First-principles data

HfS₂ (hafnium sulfide), nanosheet
functional: HSE06
calculated band gap: 1.98 eV